DFT results

| Crystal | Space group | System | Functional | Remark | Smallest-magnitude principal value of the ⁶⁹Ga hyperfine tensor [MHz] | Middle principal value of A(⁶⁹Ga) by magnitude [MHz] | ⁶⁹Ga A-tensor eigenvalue of largest magnitude [MHz] |
|---|---|---|---|---|---|---|---|
| wurtzite GaN | P63mc | Mn on Ga's site next to interstitial N, charge 0, spin 5/2, about C1 symmetry, nucleus: Ga with 4 N at 1.91 to 1.96 Å, 3.38 Å from the atom with the most spin | hybrid DFT (HSE06) | a state with opposed spins is lower; not HSE06's ground state; the isotropic part lacks core polarization | 30.4 | 30.5 | 44.4 |